Calculated properties

r²SCAN+rVV10 run on C12H9Ag3As2N2O12 in No. 2 finished: electrons per atom (filled shells, As 4p) = 1.4, band centre from the valence band top (filled shells, As 4p) = -5.99 eV, electrons per atom (filled shells, O 2p) = 4.7, band centre from the valence band top (filled shells, O 2p) = -4.53 eV, electrons per atom (filled shells, N 2p) = 1.8, band centre from the valence band top (filled shells, N 2p) = -9.25 eV
r2SCAN run on Rh2InSn in No. 139 finished: colour CIELAB (L*) = 76, colour CIELAB (a*) = -2, colour CIELAB (b*) = -1, colour CIELAB (C*) = 2
r2SCAN run on YHf2P3 in No. 71 finished: volume = 19.2 Å³/atom
r2SCAN run on Ta14NbIr in Cmmm finished: resistivity times mean free path along worst axis = 13.3 ×10⁻¹⁶ Ω m²
r²SCAN+U run on BaCr4Sb2O12 in No. 87 finished: gap slope with pressure = 20.6 meV/GPa, calculated gap slope with log volume = -3.03 eV, calculated least direct gap slope with log volume = -2.92 eV, log moment slope with log volume = 0.20, hydrostatic bulk modulus = 147 GPa
r2SCAN run on LaNpO2Te in No. 63 finished: net magnetic moment = 0.80 μB/atom
r2SCAN run on Sc2PdPtGa4 in No. 38 finished: colour CIELAB (L*) = 77, colour CIELAB (a*) = 1, colour CIELAB (b*) = 2, colour CIELAB (C*) = 2
r2SCAN run on HfTiAsP in P-6m2 finished: plasma frequency = 2.55 eV, rms Fermi velocity = 3.67 ×10⁵ m/s, resistivity times mean free path = 30.1 ×10⁻¹⁶ Ω m², lowest plasma frequency = 1.92 eV, highest plasma frequency = 2.82 eV, resistivity times mean free path along best axis = 25.7 ×10⁻¹⁶ Ω m²
r2SCAN run on Cr2NiPd9 in No. 123 finished: elastic constant (C11) = 218 GPa, elastic constant (C12) = 150 GPa, elastic constant (C13) = 150 GPa, elastic constant (C33) = 218 GPa, elastic constant (C44) = 87.9 GPa, elastic constant (C66) = 90.2 GPa
r2SCAN run on LaAg3 in No. 59 finished: permittivity at 633 nm (ε1) = -7.9, permittivity at 633 nm (ε2) = 11
r²SCAN+U+rVV10 run on CsTlVCl6 in No. 5 finished: band centre from the valence band top (filled shells, V 3d) = -2.74 eV, electrons per atom (filled shells, Cl 3p) = 5.4, band centre from the valence band top (filled shells, Cl 3p) = -2.10 eV
r²SCAN+U run on Na2CuMnF8 in No. 12 finished: shear modulus = 17.2 GPa, Young's modulus = 45.9 GPa, Poisson ratio = 0.33, density = 3.46 g/cm³, hydrostatic bulk modulus = 41.9 GPa, universal anisotropy index = 11
r²SCAN+rVV10 run on Cs3TiS3 in No. 14 finished: volume = 33.9 Å³/atom
r2SCAN run on ScMgPtAu in No. 216 finished: formation energy = -0.94 eV/atom
r2SCAN run on Pd7Se2 in No. 14 finished: mean Bader charge (Pd) = 0.02 e, mean Bader charge (Se) = -0.07 e
r²SCAN + SOC run on Cs2TiO(P2O7) in No. 19 finished: valence spin splitting = 0.00 meV, conduction spin splitting = 0.00 meV
r2SCAN run on Ag2CuF5 in No. 55 finished: log moment slope with log volume = 0.03, hydrostatic bulk modulus = 71.0 GPa
r2SCAN run on VRhIr2 in No. 63 finished: unscreened plasma energy of free electrons = 4.92 eV, least unscreened plasma energy over polarisations = 4.55 eV, sunlight absorbed by an opaque piece = 34 %, daylight through a 10 nm film = 6 %, width of hyperbolic range = 0.00 eV, mean interband ε2 from 800 to 2500 nm = 43
r²SCAN+U shifted to the HSE06 gap run on FeVO4-II finished: refractive index at long wavelengths = 2.22, electronic permittivity = 4.94, refractive index at 589 nm = 2.33, birefringence at long wavelengths = 0.079, birefringence at 589 nm = 0.082, Abbe number = 15
r2SCAN run on MoFe5 in No. 216 finished: magnetisation = 1.78 T, spin polarisation at Fermi level = -33 %
HSE06 run on Tl5AcSe4 in No. 12 finished: calculated least direct gap = 1.67 eV, calculated band gap with spin-orbit coupling = 0.81 eV, calculated least direct gap with spin-orbit coupling = 1.41 eV
r2SCAN run on V2RuRh in No. 38 finished: elastic constant (C44) = 113 GPa, elastic constant (C55) = 109 GPa, elastic constant (C66) = 102 GPa
r²SCAN+U+rVV10 run on LiTiI4 in No. 10 finished: energy above hull = 0.0 meV/atom, density = 4.71 g/cm³, formation energy with spin-orbit coupling = -1.069 eV/atom
r2SCAN run on CaScF5 in No. 71 finished: field gradient Vzz (Ca) = 5.45 ×10²¹ V/m², field gradient's asymmetry (Ca) = 0.79, quadrupole coupling size (Ca) = 5.37 MHz, highest NQR line (Ca) = 1.08 MHz, field gradient Vzz (Sc) = -2.08 ×10²¹ V/m², field gradient's asymmetry (Sc) = 0.28